First-principles data

DFT-r2SCAN gives Ca$_4$Pt in I4$_1$/amd a Pt 5d electron count per atom (filled states) of 9.6 and an occupied Pt 5d band centre relative to E$_F$ of -3.31 eV.
DFT-r2SCAN gives NaBaAlS$_3$ in Pnma a Ba 5p electron count per atom (filled states) of 6.0, a centroid of the occupied Ba 5p PDOS (E$_{VBM}$ = 0) of -12.03 eV, an Al 3p electron count per atom (filled states) of 1.7, a S 3p electron count per atom (filled states) of 5.1 and a centroid of the occupied S 3p PDOS (E$_{VBM}$ = 0) of -1.76 eV.
DFT-r2SCAN predicts that Pd$_{12}$Cu$_3$Ag in P4/mmm has a Pd 4d electron count per atom (filled states) of 9.3, an occupied Pd 4d band centre relative to E$_F$ of -2.57 eV, a Cu 3d electron count per atom (filled states) of 9.8, an occupied Cu 3d band centre relative to E$_F$ of -2.02 eV, an Ag 4d electron count per atom (filled states) of 9.8 and an occupied Ag 4d band centre relative to E$_F$ of -4.33 eV.
DFT-r2SCAN predicts that SrNi2Sb2 in P4/nmm has a Ni 3d electron count per atom (filled states) of 9.0, an occupied Ni 3d band centre relative to E$_F$ of -1.76 eV, a Sb 5s electron count per atom (filled states) of 1.7, an occupied Sb 5s band centre relative to E$_F$ of -9.86 eV, a Sb 5p electron count per atom (filled states) of 3.9 and an occupied Sb 5p band centre relative to E$_F$ of -3.51 eV.
r2SCAN+rVV10 predicts that Y$_6$P$_2$Te$_3$Se in C2/m has an Y 4d electron count per atom (filled states) of 2.1, a P 3p electron count per atom (filled states) of 3.9, an occupied P 3p band centre relative to E$_F$ of -3.54 eV, a Te 5s electron count per atom (filled states) of 1.6, an occupied Te 5s band centre relative to E$_F$ of -12.50 eV and a Te 5p electron count per atom (filled states) of 4.6.
r2SCAN+rVV10 gives SrRuB in P4/nmm a Ru 4d electron count per atom (filled states) of 7.5, an occupied Ru 4d band centre relative to E$_F$ of -2.78 eV, a B 2p electron count per atom (filled states) of 2.4 and an occupied B 2p band centre relative to E$_F$ of -3.49 eV.
DFT-r2SCAN gives Cu2MnAlSe4 in I-42m a Cu 3d electron count per atom (filled states) of 9.7, an occupied Cu 3d band centre relative to E$_F$ of -1.99 eV, a Mn 3d electron count per atom (filled states) of 5.3, an occupied Mn 3d band centre relative to E$_F$ of -3.09 eV, an Al 3p electron count per atom (filled states) of 1.7 and a Se 4p electron count per atom (filled states) of 4.8.
DFT-r2SCAN gives LaCu$_2$Al in P6$_3$/mmc a La 5d electron count per atom (filled states) of 2.2, an occupied La 5d band centre relative to E$_F$ of -2.05 eV, a La 4f electron count per atom (filled states) of 0.1, an occupied La 4f band centre relative to E$_F$ of -1.83 eV, a Cu 3d electron count per atom (filled states) of 9.7 and an occupied Cu 3d band centre relative to E$_F$ of -3.46 eV.
DFT-r2SCAN gives Ni$_9$AlB$_8$ in Cmcm a Ni 3d electron count per atom (filled states) of 8.8, an occupied Ni 3d band centre relative to E$_F$ of -2.56 eV, an Al 3p electron count per atom (filled states) of 2.2, an occupied Al 3p band centre relative to E$_F$ of -4.40 eV, a B 2p electron count per atom (filled states) of 2.7 and an occupied B 2p band centre relative to E$_F$ of -6.07 eV.
DFT-r2SCAN predicts that Ag$_6$AuGe in Amm2 has an Ag 4d electron count per atom (filled states) of 9.9, an occupied Ag 4d band centre relative to E$_F$ of -4.88 eV, an Au 5d electron count per atom (filled states) of 9.7, an occupied Au 5d band centre relative to E$_F$ of -4.56 eV, a Ge 4s electron count per atom (filled states) of 1.8 and an occupied Ge 4s band centre relative to E$_F$ of -8.30 eV.
DFT-r2SCAN gives ZrTiAgAu in P4mm an Au 5d electron count per atom (filled states) of 9.6 and an occupied Au 5d band centre relative to E$_F$ of -5.17 eV.
DFT-r2SCAN predicts that ErYCu$_2$O$_4$ in P-3m1 has an Er 5d electron count per atom (filled states) of 1.2, a centroid of the occupied Er 5d PDOS (E$_{VBM}$ = 0) of -3.93 eV, an Y 4d electron count per atom (filled states) of 1.2, a centroid of the occupied Y 4d PDOS (E$_{VBM}$ = 0) of -3.86 eV, a Cu 3d electron count per atom (filled states) of 9.6 and a centroid of the occupied Cu 3d PDOS (E$_{VBM}$ = 0) of -1.03 eV.